Calculated properties

1. orthorhombic AlSbO4 (space group Cmcm): evGW@r2SCAN calculated electronic band gap 4.5 eV
2. rhombohedral SnLa2BaO6 (space group R3), uniaxial ε_[0001] = +3%, ε⊥ = 0: hybrid DFT (HSE06) calculated electronic band gap 4.6 eV